DFT results

* amorphous In-Ga-Zn oxide (In:Ga:Zn = 3:2:1), O atom (neighbours Ga at 1.81 Å (which has 4 O), Zn at 1.94 Å (3 O), In at 2.09 Å (5 O); 2.86 Å from the defect) at an O vacancy (charge 0; the missing O was bonded to 1 Ga and 3 Zn; nearest metals Zn at 1.6 Å, Ga at 1.7 Å, Zn at 2.3 Å, Zn at 2.5 Å and In at 3.2 Å): r2SCAN with half a core hole (remark: such values missed their lab check; a learned potential made the glass) O K-edge absorption onset shift relative to the same atom without the defect 0.23 eV, O K-edge XAS centroid shift vs. the same atom in the defect-free structure -0.09 eV
* amorphous In-Ga-Zn oxide (In:Ga:Zn = 3:1:2), O atom (neighbours Zn at 2.04 Å (which has 5 O), In at 2.10 Å (5 O), In at 2.18 Å (5 O), In at 2.28 Å (5 O); 2.36 Å from the defect) at an O vacancy (charge +2; the missing O was bonded to 4 In; nearest metals In at 2.3 Å, In at 2.4 Å, In at 2.5 Å, In at 2.6 Å and Ga at 3.5 Å): r2SCAN with half a core hole (remark: such values missed their lab check; a learned potential made the glass) O K-edge absorption onset shift relative to the same atom without the defect -0.37 eV, O K-edge XAS centroid shift vs. the same atom in the defect-free structure -0.25 eV
* amorphous In-Ga-Zn oxide (In:Ga:Zn = 1:1:2), O atom (of a hydroxyl; neighbours In at 2.18 Å (which has 6 O), In at 2.19 Å (6 O); H at 0.970 Å; 0.97 Å from the defect) at interstitial H (charge +1; as a hydroxyl; nearest metals In at 2.7 Å, In at 2.8 Å, Zn at 2.9 Å, Zn at 2.9 Å and Ga at 3.1 Å): LAK with a full core hole on r2SCAN geometries (remark: such values missed their lab check; a learned potential made the glass) O K-edge absorption onset shift relative to the same atom without the defect 1.94 eV, O K-edge XAS centroid shift vs. the same atom in the defect-free structure 0.86 eV
* amorphous In-Zn oxide (In:Zn = 2:1), O atom (neighbours Zn at 1.98 Å (which has 3 O), Zn at 2.09 Å (5 O), In at 2.20 Å (6 O), In at 2.23 Å (5 O); 2.45 Å from the defect) at an O vacancy (charge 0; the missing O was bonded to 3 In and 1 Zn; nearest metals In at 1.7 Å, Zn at 1.8 Å, In at 2.2 Å, In at 3.0 Å and In at 3.3 Å): r2SCAN with a full core hole (remark: such values missed their lab check; a learned potential made the glass; it may ionize in a larger cell) O K-edge absorption onset shift relative to the same atom without the defect -0.31 eV, O K-edge XAS centroid shift vs. the same atom in the defect-free structure -0.43 eV